Simulation summary

transition-state theory on RPBE//r2SCAN+rVV10 predicts that the etch step (*CH2)SiF3 + HF(g) → *CH3 + SiF4(g) (HF breaking the last Si-C back bond) on α-cristobalite SiO2(101) with 4.9 single silanols per nm² (1.63 nm² cell) (remark: r2SCAN+rVV10 missed its lab check on barriers) has a log10 of the rate of passage through the TS in s⁻¹ per free site from the gas-phase reactant at 1 Torr and 25 °C of -25.3, a log10 of the rate of passage through the TS in s⁻¹ per free site from the gas-phase reactant at 1 Torr and 250 °C of -13.5, a log10 of the rate of passage through the TS in s⁻¹ per free site from the gas-phase reactant at 1 Torr and 600 °C of -7.2, a log10 k (k in s⁻¹, reaction from the adsorbed state, 25 °C) of -21.0, a log10 k (k in s⁻¹, reaction from the adsorbed state, 250 °C) of -6.9 and a log10 k (k in s⁻¹, reaction from the adsorbed state, 600 °C) of 0.6.
transition-state theory on HSE06-D3(BJ)//r2SCAN+rVV10 with a ωB97M-V cluster correction predicts that the reaction BCl3(g) → BCl2* + Cl* (dissociative adsorption) at the two atoms of one dimer (bare Ge and bare Ge) on otherwise Cl-covered Ge(001)-2×1 (2.56 nm² cell) (remark: r2SCAN+rVV10 missed its lab check on barriers; a barrierless path may exist) has a log rate (base 10, s⁻¹ per free site) with the gas at 1 Torr as the initial state, at 300 °C of 4.2, a log rate (base 10, s⁻¹ per free site) with the gas at 1 Torr as the initial state, at 400 °C of 3.8, a log rate (base 10, s⁻¹ per free site) with the gas at 1 Torr as the initial state, at 500 °C of 3.5, a log10 of the surface reaction rate constant in s⁻¹, starting from the adsorbed state, at 300 °C of 9.7, a log10 of the surface reaction rate constant in s⁻¹, starting from the adsorbed state, at 400 °C of 10.0 and a log10 of the surface reaction rate constant in s⁻¹, starting from the adsorbed state, at 500 °C of 10.3.